First-principles data

| formula | space group | theory | mean Bader charge (Y) [e] | mean Bader charge (Fe) [e] | mean Bader charge (Rh) [e] | mean Bader charge (B) [e] |
|---|---|---|---|---|---|---|
| orthorhombic Y<sub>2</sub>FeRh<sub>4</sub>B<sub>4</sub> | Fmmm | DFT (r2SCAN) | 1.77 | -0.14 | -0.59 | -0.26 |